Sc2InN3 in P4/mmm, neutral Sc vacancy (site 2 of 3), 48-atom cell, from the pure elements by DFT (PBEsol) -> defect formation energy 9.29 eV
SrGa₃Al₄ in P4/mmm, #123, Si on the Al site (Si_{Al}), 1 in 16 by WC -> density of states within about 0.4 eV of the Fermi level 0.292 states/eV per atom
Ir2Cu3 in R-3m, (10-11) surface, 9.2 Å film by HSE06 hybrid DFT -> calculated band gap 0.00 eV
Ra₂LuMoO₆ in I4/mmm, #139, Se on the O site (Se_{O}), 1 in 18 by r2SCAN meta-GGA -> lattice constant a 5.977 Å, lattice constant c 8.756 Å, mean distance from the doped site to its 2 nearest neighbours 2.516 Å, change in volume per atom 5.340 %
Sr₃In₄Ge₂ in C2/m, #12, (110) facet, 17.2 Å film by HSE06 hybrid DFT (remark: doubtful: it includes the strain energy of another functional's geometry) -> surface energy 0.65 J/m²
hexagonal WN in P6̄m2, #187, Y on the W site (Y_{W}), 1 in 18 by r2SCAN meta-GGA (remark: doubtful: the cells may differ in a second way, such as a distortion that only some of them made, so their differences needn't come from the stated change) -> lattice constant c 2.930 Å, change in volume per atom 2.495 %
AgInSO in P2/m, #10 by HSE06 hybrid DFT -> hole mass (harmonic mean over directions) 0.523 m_e
ZnSeO₃ in Pnma, #62, Bi on the Zn site (Bi_{Zn}), 1 in 8 by PBEsol+D3(BJ) -> net spin moment of the cell 0.998 μB, largest spin moment on one atom 0.353 μB
PdZrWSe₆, neutral W-on-Se antisite defect (W_{Se}) (site 3 of 6) in a sheet, 27-atom cell, from the pure elements by PET-OMAD-S (machine-learned potential) -> defect formation energy 3.28 eV
Mn₅Co in P6̄2m, #189 by PET-OMat-S (machine-learned potential) -> lowest optical phonon at the zone centre (negative if imaginary) 171.5 cm⁻¹
Na₂LiRhH₆ in P3̄m1, #164, neutral Li-on-Na antisite defect (Li_{Na}), 60-atom cell, from the pure elements by r2SCAN+D3(BJ)-ATM -> defect formation energy 0.02 eV
V4Mo3 in R-3m by DFT-LDA -> density of states within about 0.4 eV of the Fermi level 0.951 states/eV per atom
ZrF₄ in I4₁/amd, #141, Sb on the Zr site (Sb_{Zr}), 1 in 8 by DFT-LDA -> net spin moment of the cell 1 μB, largest spin moment on one atom 0.293 μB
SrPtCuAl₅ in Imm2, #44, (010) facet, 7.3 Å film by r2SCAN+D3(BJ)-ATM+SOC (remark: doubtful) -> density of states within about 0.2 eV of the Fermi level 0.546 states/eV per atom
AuRhO₂ in P6₃/mmc, #194, (101̄0) facet, 8.0 Å film by r2SCAN meta-GGA -> ionization potential 4.97 eV
NbGaF₆ in P312, #149, neutral vacancy on the F sublattice (V_{F}), 24-atom cell, from the pure elements by DFT-LDA (remark: doubtful: it includes the strain energy of another functional's geometry) -> defect formation energy 5.38 eV
Cr₂₃C₆ in Fm3̄m, #225 by HISS -> density of states within about 0.4 eV of the Fermi level 0.433 states/eV per atom
Y₆In₂O in Fm3̄m, #225, neutral vacancy on the In sublattice (V_{In}), 36-atom cell by BEEF-vdW -> density of states within about 0.4 eV of the Fermi level 0.984 states/eV per atom
ordered GaSe₀.₅S₀.₅ in R3̄m, #166, N on the S site (N_{S}), 1 in 8 by HSE06+D3(BJ) -> calculated widest gap near the Fermi level 1.361 eV, calculated gap between filled and empty levels 0.000 eV
HfZr₃Nb in P1̄, #2 by r2SCAN-L -> density of states within about 0.2 eV of the Fermi level 1.251 states/eV per atom
NaAgGa₂S₄ in I4̄, #82, neutral vacancy on the Ga sublattice (V_{Ga}) (site 2 of 2), 32-atom cell, from the pure elements by DFT (PBEsol) (remark: doubtful) -> defect formation energy 4.87 eV
TiNbMo₂Al₁₂ in I4/mmm, #139, neutral vacancy on the Al sublattice (V_{Al}) (next to 8 Al and 4 Mo), 32-atom cell, from the pure elements by PET-MAD-S 1.6 (machine-learned potential) -> defect formation energy 1.03 eV
Nb4WSe10 in Cm, neutral Se vacancy (site 3 of 10), 45-atom cell by HSE06 hybrid DFT -> density of states within about 0.4 eV of the Fermi level 0.540 states/eV per atom
CoAg₃Al₃ in R3m, #160, neutral vacancy on the Ag sublattice (V_{Ag}) (site 1 of 3), 28-atom cell by r2SCAN meta-GGA -> density of states within about 0.4 eV of the Fermi level 0.372 states/eV per atom, spin polarisation near the Fermi level -15.43 %, net spin moment of the cell 6.78 μB, largest spin moment on one atom 1.805 μB
HfTiPd₄O₁₂ in C2/m, #12 by SCAN (remark: doubtful: it includes the strain energy of another functional's geometry) -> energy of formation -1.55 eV per atom
Rh7Pt in Immm by DFT (PBEsol) -> volume 13.7 Å³ per atom
Na₂SrSnCl₆ in R3, #146, neutral vacancy on the Na sublattice (V_{Na}) (site 1 of 2), 30-atom cell by HISS -> calculated widest gap near the Fermi level 2.957 eV, calculated gap between filled and empty levels 1.312 eV, net spin moment of the cell 1 μB, largest spin moment on one atom 0.325 μB
Ti₃Pd₅ in P4/mmm, #123 by PBEsol+DMFT -> largest lasting moment of a d shell in the paramagnet 0.199 μB, largest instantaneous moment of a d shell 1.609 μB
La₃Fe₅O₁₂ garnet, Ba on the La site (Ba_{La}), 1 in 12 by r2SCAN meta-GGA -> lattice constant a 12.81 Å, mean distance from the doped site to its 8 nearest neighbours 2.672 Å, change in volume per atom 0.413 %
Na₃NbSe₄ in I4̄3m, #217, (001) facet, 18.4 Å film by TASK -> ionization potential 6.12 eV
HfTa₄Si₃ in I4/mcm, #140, (101) facet, 4.5 Å film by optB88-vdW -> density of states within about 0.2 eV of the Fermi level 0.698 states/eV per atom
Co₄Al₅Si in P1̄, #2, Ga on the Co site (Ga_{Co}) (12-fold site), 1 in 12 by r2SCAN meta-GGA -> density of states within about 0.4 eV of the Fermi level 0.536 states/eV per atom